First-principles data

1. α-cristobalite SiO2(101) with a single-silanol density of 4.9 nm⁻², reaction O-H* + POCl3 → O-POCl2* + HCl (first ligand exchange), 1.63 nm² cell: r2SCAN+rVV10 zero-point correction to the activation barrier (from the adsorbed state) -0.05 eV, zero-point correction to the transition-state energy (relative to the separated reactants) -0.02 eV, zero-point correction to the adsorption energy before reaction 0.03 eV, zero-point correction to the reaction energy (from the separated reactants to the separated products) -0.09 eV